{"formula": "In3PSb2", "sg": "P3m1, No. 156", "case": "S at the Sb position (S(Sb)) (site 1 of 2), 1 of 8 replaced", "xc": "SevenNet-0 (machine-learned potential)", "substitution energy E_sub [eV]": -0.8}
{"formula": "GeSiSn", "sg": "P3m1, No. 156", "case": "B at the Si position (B(Si)) (site 2 of 4), 1 of 12 replaced", "xc": "DFT-PBEsol", "remark": "doubtful", "substitution energy E_sub [eV]": 1.3}
{"formula": "CdSn5O6", "sg": "Pmm2", "case": "N substituting for O (site 1 of 4), 1 in 12", "xc": "SevenNet-0 (machine-learned potential)", "remark": "doubtful: it includes the strain energy of another functional's geometry", "substitution energy E_sub [eV]": 3.5}
{"formula": "C3Ge2Si3Sn2", "sg": "P3m1, No. 156", "case": "As at the Sn position (As(Sn)) (3-fold site), 1 of 6 replaced", "xc": "DFT-r2SCAN", "substitution energy E_sub [eV]": 1.6}
{"formula": "ZrNbO4", "sg": "P-4m2", "case": "Y substituting for Zr, 1 in 4", "xc": "PET-OMat-S (machine-learned potential)", "substitution energy E_sub [eV]": -1.2}
{"formula": "α-Li2O", "case": "Pb at the Li position (Pb(Li)), 1 of 16 replaced", "xc": "PBE+D3", "remark": "doubtful: it includes the strain energy of another functional's geometry", "substitution energy E_sub [eV]": 7.3}
{"formula": "ordered Hf0.25Ti0.75O2", "sg": "C222, No. 21", "case": "vanadium at the Ti position (site 1 of 2), 1 of 9 replaced", "xc": "DFT-PBEsol", "substitution energy E_sub [eV]": 2.6}
{"formula": "ordered Sn0.125Si0.375Ge0.5", "sg": "P-43m, No. 215", "case": "Ga at the Sn position (Ga(Sn)), 1 of 4 replaced", "xc": "SevenNet-l3i5 (machine-learned potential)", "substitution energy E_sub [eV]": -0.1}
{"formula": "In2S3", "sg": "P61", "case": "Ga substituting for In (5-fold site), 1 in 12", "xc": "DFT-PBE", "remark": "doubtful: it includes the strain energy of another functional's geometry", "substitution energy E_sub [eV]": 0.0}
{"formula": "SeZn", "case": "Ga at the Zn position (Ga(Zn)), 1 of 16 replaced", "xc": "MACE-MPA-0 (machine-learned potential)", "substitution energy E_sub [eV]": 0.7}
{"formula": "Si4TaTi", "sg": "F222, No. 22", "case": "Ni at the Si position (Ni(Si)) (14-fold site), 1 of 24 replaced", "xc": "DFT-r2SCAN", "substitution energy E_sub [eV]": 0.7}
{"formula": "C5Si3W2", "sg": "R3m, No. 160", "case": "B at the Si position (B(Si)) (site 2 of 3), 1 of 12 replaced", "xc": "PET-OMat-S (machine-learned potential)", "substitution energy E_sub [eV]": 1.5}